the reaction MoH2Cp2* → MoH2(cyclo[CCHCHCHCH])(Cp)* + H* on Mo(110) precovered with 11.4 H per nm² (in-plane cell area 1.75 nm²) was studied in RPBE//rev-vdW-DF2 (remark: the barrier may be far too high, as the path may not begin at the reactant's lowest pose; the clean surface's value is doubtful), where its energy of the transition state less that on the clean surface, both relative to the gas equals 1.13 eV.